Calculated properties

crystal, space group, measured, method, result
rock-salt holmium monobismuthide, -, linear thermal expansion coefficient = 10.5 10⁻⁶/K (300 K), DFT-PBEsol, "mean linear thermal expansion coefficient at 300 K (full QHA, PBEsol) 11.7 ×10⁻⁶ K⁻¹; PBEsol percentage of the other modes' thermal expansion cancelled at 300 K by phonons that stiffen on expansion 1 %"
B33 nickel titanium, -, "TiNi (B2, Pm-3m): linear thermal expansion coefficient = 10 10⁻⁶/K (austenite, near-equiatomic shape-memory alloy)", "PBEsol, fully quasi-harmonic", "mean linear thermal expansion coefficient at 300 K (full QHA, PBEsol) 10.6 ×10⁻⁶ K⁻¹"
Hf₂Ti₄CN, "Immm, orthorhombic", -, "PBEsol, fully quasi-harmonic", "mean linear thermal expansion coefficient at 300 K (full QHA, PBEsol) 6.1 ×10⁻⁶ K⁻¹"
Li2La3I5, P-3m1, -, "PBEsol, fully quasi-harmonic", "mean linear thermal expansion coefficient at 300 K (full QHA, PBEsol) 27.6 ×10⁻⁶ K⁻¹"
HoZn2, Imma, -, "PBEsol, fully quasi-harmonic", "mean linear thermal expansion coefficient at 300 K (full QHA, PBEsol) 16.4 ×10⁻⁶ K⁻¹"
Ba₄Sb₃, "I-43d, cubic", -, DFT-PBEsol, "mean linear thermal expansion coefficient at 300 K (full QHA, PBEsol) 19.1 ×10⁻⁶ K⁻¹; PBEsol percentage of the other modes' thermal expansion cancelled at 300 K by phonons that stiffen on expansion 0.0 %"
ErCd₂Ga₂, "I4/mmm, tetragonal", -, DFT-PBEsol, "mean linear thermal expansion coefficient at 300 K (full QHA, PBEsol) 19.4 ×10⁻⁶ K⁻¹; PBEsol percentage of the other modes' thermal expansion cancelled at 300 K by phonons that stiffen on expansion 0.0 %; mismatch of mean α_L(300 K) with 21 × 10⁻⁶ K⁻¹ (DFT-PBEsol) 3.7 ×10⁻⁶ K⁻¹"
PrMgAu2, P63/mmc, -, DFT-PBEsol, "mean linear thermal expansion coefficient at 300 K (full QHA, PBEsol) 15.9 ×10⁻⁶ K⁻¹; PBEsol percentage of the other modes' thermal expansion cancelled at 300 K by phonons that stiffen on expansion 0.0 %; mismatch of mean α_L(300 K) with 21 × 10⁻⁶ K⁻¹ (DFT-PBEsol) 6.5 ×10⁻⁶ K⁻¹"